DFT results

With r2SCAN+rVV10, we obtain for a Cl atom (bonded to 3 Co of the surface; one of 2 alike) of reacted Cl2 (split into 2 × Cl (on Co)) on clean Co(0001) surface (surface coverage 1.19 nm⁻²) (remark: other products may be lower) a shortest bond length Cl-Co (to the surface) of 2.33 Å, a longest bond length Cl-Co (to the surface) of 2.34 Å and a height above the adsorbate-free surface's top heavy atom of 1.9 Å.